First-principles data

r²SCAN+rVV10 run on hydroxylated monoclinic ZrO2(-111), with 4.5 bridging OH per nm², C atom (in C9H24N3Zr; bonded to 3 H and N; one of 3 alike) of the adsorbed product of the step O-H* + Zr(NEtMe)4 → O-Zr(NEtMe)3* + HNEtMe, coverage 0.75 per nm² (remark: the product may have lower forms) finished: minimum bond distance r_min(C–H) = 1.09 Å, maximum bond distance r_max(C–H) = 1.10 Å, d_C-N = 1.47 Å, z coordinate relative to the highest non-hydrogen atom of the slab without adsorbate = 1.4 Å